Simulation summary

1. MoNi$_4$ (space group I4/m): DFT-HSE06 ΔH$_f$ 0.10 eV atom⁻¹
2. WRuCu$_2$ (space group Amm2): DFT-r2SCAN ΔH$_f$ 0.23 eV atom⁻¹